Computed values

Q: What does dielectric-dependent r²SCAN hybrid on r²SCAN geometries give for Si-site Be impurity at the 90-degree Shockley partial dislocation in silicon (Si) (No. 227) (Burgers vector 1/6⟨112⟩, line along ⟨110⟩, glide plane (111), core structure: glide set, with the single-period reconstruction, one defect per 15.4 Å of line) (remark: the same calculation in r2SCAN missed its lab check; the clean core has a lower form, which was corrected for)?
A: The defect–dislocation interaction energy at EF = Eg/2 above the VBM, attraction counted as positive, charge 0 at the core and -2 in bulk is 0.74 eV.

Task: estimate the HSE06 on r²SCAN geometries result for As on N's site at the threading screw (c-type) dislocation in AlN (P63mc) (Burgers vector [0001], line along [0001], lowest core structure found, one defect per 10.0 Å of line) (remark: the same calculation in r2SCAN missed its lab check in Si; the core shifts or is rebuilt, so it depends on the defects' spacing).
Answer: defect–dislocation binding energy for q = 0, positive for attraction 5.27 eV and defect–dislocation binding energy for q = +2, positive for attraction 8.23 eV

Q: What does HSE06 on r²SCAN geometries give for Na substituting for Zn at an a-type threading edge dislocation (TED) in zinc(II) oxide (ZnO) (No. 186) (Burgers vector 1/3⟨11-20⟩, line along [0001], glide plane (1-100), core structure: 8 ring, one defect per 10.4 Å of line) (remark: the same calculation in r2SCAN missed its lab check in Si)?
A: The segregation energy to the dislocation with EF at VBM + 0.21 eV, sign chosen so that positive means attraction is 1.38 eV and the segregation energy to the dislocation with EF at VBM + 2.45 eV, sign chosen so that positive means attraction is 0.93 eV.

Task: estimate the r²SCAN result for In-site Ni in the core of the 90° In-core Shockley partial in indium(III) phosphide (InP) (No. 216) (Burgers vector 1/6⟨112⟩, line along ⟨110⟩, glide plane (111), core structure: glide set, with the double-period reconstruction, one defect per 16.7 Å of line) (remark: this method missed its lab check in Si; includes the potential of a charged line, which depends on the cell).
Answer: Eb to the dislocation, attraction positive, EF − E_VBM = 64% of Eg, q = +2 at the core and -1 in the bulk 0.62 eV